Simulation summary

Bi$_{3}$Ga$_{2}$In in #156, neutral Bi vacancy (next to 3 Ga and 1 In), relative to the pure elements, supercell of 24 atoms
functional: PBE
energy of formation: 1.2 eV

SnPbSTe in #160, Bi on the Te site, 1 in every 7 substituted
functional: PBEsol
remark: doubtful
energy of substitution: 1.2 eV

tetragonal CsHF$_{2}$
functional: PBEsol
average ε$_{∞}$: 2.161
directionally averaged long-wavelength refractive index: 1.470
birefringence Δn (n$_{e}$ − n$_{o}$): 0.001

zinc blende AlP in #216
functional: GFN1-xTB (tight binding)
polycrystalline longitudinal elastic wave velocity v$_{l}$: 7.226 km s⁻¹
transverse elastic wave velocity in the polycrystal: 4.044 km s⁻¹
Debye temperature from elastic constants: 482.0 K
experiment: Debye temperature 687 K (300 K)